crystal, space group, functional, remark, formation energy [eV/atom], observed
Co₃Ge₂, "R3̄m, no. 166", PBEsol, -, -0.23, -
ordered Ba₂Zn₂Si₀.₅Ge₀.₅Pb, "Imm2, no. 44", optB88-vdW, -, -0.46, -
K2SnCl6, P-3m1, HSE06, -, -1.55, "K2SnCl6 (Fm-3m): formation enthalpy = -1518 kJ/mol (single crystal, 298 K)"
TaPdZn2, P4/mmm, rVV10, -, -0.20, -
Mg₄SnTe₅, "I4/mmm, no. 139", r2SCAN, -, -0.82, -
IrRuCuAl, "F4̄3m, no. 216", HSE06, doubtful: it includes the strain energy of another functional's geometry, -0.26, -
ZrTa₃Ge₂, "Fmm2, no. 42", r2SCAN+SOC, -, -0.44, -
Rb₂InBi, "Cmcm, no. 63", MACE-MPA-0 (machine-learned potential), -, -0.19, -
ordered TlGaSe₁.₅Te₀.₅, "R3m, no. 160", optB86b-vdW, doubtful: it includes the strain energy of another functional's geometry, -0.26, -
PbCd₃S₂Te₂, "P3m1, no. 156", HSE06, -, -0.51, -
Ti₄BN₃, "R3̄m, no. 166", LDA, doubtful: it includes the strain energy of another functional's geometry, -1.76, -
Ba₃SrAsSbBr₂, "Pm, no. 6", r2SCAN, -, -1.86, -
Sr₄OSe₃, "R3̄m, no. 166", r2SCAN, -, -2.40, -
Y2S, P4/nmm, PBEsol, -, -1.42, -
ZrMnCo₃Cu, "R3m, no. 160", r2SCAN, doubtful, -0.14, -
Pb₂ZnSSe₂, "P3̄m1, no. 164", PET-OMat-S (machine-learned potential), -, -0.49, -
ordered Na₀.₂₅Li₀.₇₅CuS, "C2/m, no. 12", HSE06, -, -0.82, -
ordered CsSrP₀.₅As₀.₅, "P4mm, no. 99", PET-OMAD-S (machine-learned potential), -, -0.79, -
ZrCdGa₂, "P4/mmm, no. 123", r2SCAN, -, -0.42, -
Ga3B3As4Sb2, P3m1, PET-OMat-S (machine-learned potential), -, 0.16, -
HfPtPdZn, I-4m2, r2SCAN, -, -0.85, -
ordered CsRbAuAs₀.₅P₀.₅, "Pm, no. 6", LDA, -, -0.54, -
TiRuNiZn, "Pmmm, no. 47", rSCAN, -, -0.47, -
Si₂AsN₃, "P2₁, no. 4", PBEsol, -, -0.19, -